According to r2SCAN, Cs2Sr(TeO3)2 (R-3m) has an electrons per atom (filled shells, Cs 5p) of 6.0, a band centre from the valence band top (filled shells, Cs 5p) of -6.71 eV, an electrons per atom (filled shells, Te 5s) of 1.2, a band centre from the valence band top (filled shells, Te 5s) of -7.83 eV, an electrons per atom (filled shells, Te 5p) of 2.1 and a band centre from the valence band top (filled shells, Te 5p) of -3.62 eV.
According to r2SCAN+rVV10, HgAl2Se3 (C2/m) has an electrons per atom (filled shells, Hg 5d) of 9.9, a band centre from the valence band top (filled shells, Hg 5d) of -6.42 eV, an electrons per atom (filled shells, Al 3p) of 1.7, an electrons per atom (filled shells, Se 4p) of 4.6 and a band centre from the valence band top (filled shells, Se 4p) of -3.11 eV.
According to r2SCAN+rVV10, C10H12CdCl2CuN4O7 (P-1) has an electrons per atom (filled shells, Cu 3d) of 9.2, a band centre from the valence band top (filled shells, Cu 3d) of -2.08 eV, an electrons per atom (filled shells, Cd 4d) of 10, a band centre from the valence band top (filled shells, Cd 4d) of -6.59 eV, an electrons per atom (filled shells, C 2p) of 2.2 and a band centre from the valence band top (filled shells, C 2p) of -5.63 eV.
According to r2SCAN+rVV10, Tl4TeIF (P21/m) has an electrons per atom (filled shells, Tl 6s) of 1.8, a band centre from the valence band top (filled shells, Tl 6s) of -4.94 eV, an electrons per atom (filled shells, Tl 6p) of 0.9, a band centre from the valence band top (filled shells, Tl 6p) of -3.64 eV, an electrons per atom (filled shells, Te 5s) of 1.7 and a band centre from the valence band top (filled shells, Te 5s) of -10.38 eV.
According to r2SCAN+U, CdMoF6 (R-3) has an electrons per atom (filled shells, Cd 4d) of 9.9, a band centre from the valence band top (filled shells, Cd 4d) of -6.77 eV, an electrons per atom (filled shells, Mo 4d) of 3.4, a band centre from the valence band top (filled shells, Mo 4d) of -3.75 eV, an electrons per atom (filled shells, F 2p) of 5.6 and a band centre from the valence band top (filled shells, F 2p) of -4.22 eV.
At the r2SCAN+U level, CsCaPuF6 (Imma) shows an electrons per atom (filled shells, F 2p) of 5.6 and a band centre from the valence band top (filled shells, F 2p) of -5.27 eV.
According to r2SCAN, NaAmBO3 (C2/m) has an electrons per atom (filled shells, Am 6d) of 0.9, a band centre from the Fermi level (filled shells, Am 6d) of -6.50 eV, an electrons per atom (filled shells, Am 5f) of 6.9, a band centre from the Fermi level (filled shells, Am 5f) of -0.45 eV, an electrons per atom (filled shells, B 2p) of 1.1 and a band centre from the Fermi level (filled shells, B 2p) of -8.17 eV.
At the r2SCAN+rVV10 level, C9H13EuN4O9 (P-1) shows an electrons per atom (filled shells, Eu 5d) of 1.1, a band centre from the Fermi level (filled shells, Eu 5d) of -4.31 eV, an electrons per atom (filled shells, Eu 4f) of 6.1, a band centre from the Fermi level (filled shells, Eu 4f) of -1.32 eV, an electrons per atom (filled shells, C 2p) of 2.5 and a band centre from the Fermi level (filled shells, C 2p) of -5.14 eV.
At the r2SCAN+rVV10 level, Fr2SnPo3 (C2/m) shows an electrons per atom (filled shells, Sn 5s) of 1.4, a band centre from the valence band top (filled shells, Sn 5s) of -7.26 eV, an electrons per atom (filled shells, Sn 5p) of 2.3, a band centre from the valence band top (filled shells, Sn 5p) of -3.45 eV, an electrons per atom (filled shells, Po 6p) of 4.6 and a band centre from the valence band top (filled shells, Po 6p) of -1.33 eV.
According to r2SCAN, CaRhIr (Imma) has an electrons per atom (filled shells, Rh 4d) of 8.5, a band centre from the Fermi level (filled shells, Rh 4d) of -2.22 eV, an electrons per atom (filled shells, Ir 5d) of 8.1 and a band centre from the Fermi level (filled shells, Ir 5d) of -2.68 eV.
At the r2SCAN+rVV10 level, La5Sb3 (P63/mcm) shows an electrons per atom (filled shells, Sb 5p) of 3.6 and a band centre from the Fermi level (filled shells, Sb 5p) of -2.58 eV.
At the r2SCAN level, Li4P2O7 (P-1) shows an electrons per atom (filled shells, P 3p) of 1.1, a band centre from the valence band top (filled shells, P 3p) of -4.69 eV, an electrons per atom (filled shells, O 2p) of 5.1 and a band centre from the valence band top (filled shells, O 2p) of -2.36 eV.
According to r2SCAN, Zn2MoO4(TeO3) (P21) has an electrons per atom (filled shells, Te 5p) of 1.9, a band centre from the valence band top (filled shells, Te 5p) of -3.78 eV, an electrons per atom (filled shells, O 2p) of 5.0 and a band centre from the valence band top (filled shells, O 2p) of -2.41 eV.
At the r2SCAN level, W2RuB2 (P4/mnc) shows an electrons per atom (filled shells, W 5d) of 4.8, a band centre from the Fermi level (filled shells, W 5d) of -3.89 eV, an electrons per atom (filled shells, Ru 4d) of 7.1, a band centre from the Fermi level (filled shells, Ru 4d) of -3.57 eV, an electrons per atom (filled shells, B 2p) of 2.6 and a band centre from the Fermi level (filled shells, B 2p) of -5.15 eV.
According to r2SCAN, MgMnPdPt (I-4m2) has an electrons per atom (filled shells, Mn 3d) of 5.5, a band centre from the Fermi level (filled shells, Mn 3d) of -3.48 eV, an electrons per atom (filled shells, Pd 4d) of 9.5, a band centre from the Fermi level (filled shells, Pd 4d) of -3.46 eV, an electrons per atom (filled shells, Pt 5d) of 9.3 and a band centre from the Fermi level (filled shells, Pt 5d) of -3.64 eV.
According to r2SCAN+rVV10, C4H4IN3 (Cmce) has an electrons per atom (filled shells, C 2p) of 2.3, a band centre from the valence band top (filled shells, C 2p) of -5.59 eV, an electrons per atom (filled shells, H 1s) of 0.6, a band centre from the valence band top (filled shells, H 1s) of -6.70 eV, an electrons per atom (filled shells, N 2p) of 3.6 and a band centre from the valence band top (filled shells, N 2p) of -4.35 eV.
At the r2SCAN+rVV10 level, C12H13NO6 (P-1) shows an electrons per atom (filled shells, N 2p) of 3.8 and a band centre from the valence band top (filled shells, N 2p) of -6.94 eV.
At the r2SCAN level, Ca2Pd3AuAs4 (P-4m2) shows an electrons per atom (filled shells, Pd 4d) of 9.3, a band centre from the Fermi level (filled shells, Pd 4d) of -3.54 eV, an electrons per atom (filled shells, Au 5d) of 9.6, a band centre from the Fermi level (filled shells, Au 5d) of -5.00 eV, an electrons per atom (filled shells, As 4s) of 1.7 and a band centre from the Fermi level (filled shells, As 4s) of -11.34 eV.
According to r2SCAN, La5Pd2In (I4/mcm) has an electrons per atom (filled shells, In 5s) of 1.2, a band centre from the Fermi level (filled shells, In 5s) of -5.39 eV, an electrons per atom (filled shells, In 5p) of 2.3 and a band centre from the Fermi level (filled shells, In 5p) of -1.19 eV.
According to r2SCAN+rVV10, Cs3KNa2I6 (C2/m) has an electrons per atom (filled shells, Cs 5p) of 6.0, a band centre from the valence band top (filled shells, Cs 5p) of -7.13 eV, an electrons per atom (filled shells, K 3p) of 6.0, a band centre from the valence band top (filled shells, K 3p) of -12.29 eV, an electrons per atom (filled shells, I 5p) of 5.7 and a band centre from the valence band top (filled shells, I 5p) of -0.61 eV.
According to r2SCAN+U, FeClF (P42/mmc) has an electrons per atom (filled shells, Fe 3d) of 6.2, a band centre from the valence band top (filled shells, Fe 3d) of -3.15 eV, an electrons per atom (filled shells, Cl 3p) of 5.6, a band centre from the valence band top (filled shells, Cl 3p) of -3.07 eV, an electrons per atom (filled shells, F 2p) of 5.7 and a band centre from the valence band top (filled shells, F 2p) of -4.53 eV.
According to r2SCAN, ScIrZn (P-62m) has an electrons per atom (filled shells, Sc 3d) of 2.0, a band centre from the Fermi level (filled shells, Sc 3d) of -2.59 eV, an electrons per atom (filled shells, Ir 5d) of 8.3, a band centre from the Fermi level (filled shells, Ir 5d) of -2.78 eV, an electrons per atom (filled shells, Zn 3d) of 9.9 and a band centre from the Fermi level (filled shells, Zn 3d) of -7.43 eV.
According to r2SCAN+rVV10, Ca2Pb3SnTe6 (C2/m) has an electrons per atom (filled shells, Te 5s) of 1.8, a band centre from the valence band top (filled shells, Te 5s) of -10.95 eV, an electrons per atom (filled shells, Te 5p) of 4.7 and a band centre from the valence band top (filled shells, Te 5p) of -2.28 eV.
According to r2SCAN, Hf2IrZn (P21/m) has an electrons per atom (filled shells, Hf 5d) of 3.2, a band centre from the Fermi level (filled shells, Hf 5d) of -2.50 eV, an electrons per atom (filled shells, Ir 5d) of 7.9, a band centre from the Fermi level (filled shells, Ir 5d) of -3.38 eV, an electrons per atom (filled shells, Zn 3d) of 9.9 and a band centre from the Fermi level (filled shells, Zn 3d) of -7.48 eV.